Task: estimate the B3LYP-D4/C-PCM result for the second intermediate in the aqueous cleavage of the Si-N bond of Si(NHSiH3)3-NH2 (a cluster model of silicon nitride) by HO2⁻ (keeping its O-O bond) (3 further explicit waters, etchant at 1 mol/L, associative path; at this point: adduct).
Answer: angle of the new bond relative to the bond to the leaving group 89 deg